{"formula": "Al4Hf2ZrC6", "sg": "R-3m", "case": "neutral Zr vacancy, 52-atom cell, from the pure elements", "xc": "PET-OMAD-S (machine-learned potential)", "formation energy E_f [eV]": 9.11}
{"formula": "Al1 As8 In7", "sg": "#160", "xc": "r²SCAN", "a-axis lattice constant [Å]": 4.281, "lattice parameter c [Å]": 83.94}
{"formula": "Sn4Ge9Si3", "sg": "P1", "xc": "GGA-PBEsol", "calculated ε(lowest unoccupied) − ε(highest occupied) [eV]": 0.000}
{"formula": "Pt3 Sn2", "sg": "#62", "case": "(110) slab, 8.9 Å film", "xc": "HISS", "calculated E_gap [eV]": 0.00}
{"formula": "wolframite-type MgMoO4", "case": "Ir-on-Mg substitution (Ir_Mg), 1 in 4", "xc": "r²SCAN", "cell spin magnetic moment [μ_B]": 1, "maximum local spin moment [μ_B]": 0.226}
{"formula": "CsEuS2", "sg": "R-3m", "case": "(11-20) surface, 4.1 Å film", "xc": "r²SCAN", "net magnetization [Bohr magnetons per atom]": 1.50}
{"formula": "Cu2 Pt3", "sg": "#166", "xc": "r²SCAN", "DOS near EF (about ±0.4 eV) [states/eV per atom]": 0.779}
{"formula": "Ni9 W4", "sg": "#166", "xc": "PET-OMat-S (machine-learned potential)", "E_f [eV per atom]": -0.03}
{"formula": "In6 La5 Sr1", "sg": "#71", "xc": "N12", "DOS near EF (about ±0.4 eV) [states/eV per atom]": 0.877}
{"formula": "MnNi3", "sg": "I4/mmm", "case": "(100) surface, 7.0 Å film", "xc": "MEAM (force field)", "surface energy σ [J/m^2]": 1.90}
{"formula": "TaPd6Bi", "sg": "P4/mmm", "case": "Pt substituting for Pd (next to 8 Pd and 4 Ta), 1 in 24", "xc": "r2SCAN+SOC", "remark": "doubtful: it includes the strain energy of another functional's geometry", "substitutional energy [eV]": -0.33}
{"formula": "Ta4Nb2V", "sg": "P21/m", "xc": "GGA-PBEsol", "mean Nb–neighbor distance (8 nearest neighbors) [Å]": 2.804, "mean V–neighbor distance (8 nearest neighbors) [Å]": 2.777}